DFT results

PBE gives NaScHf2O6 (space group I-42m) a mass density of 6.899 g/cc, a mean nearest-neighbour distance of 2.143 angstrom, a lattice parameter a of 5.527 angstrom, a unit-cell parameter c of 8.209 angstrom and a mean Hf-site bond distance (CN = 6) of 2.074 angstrom.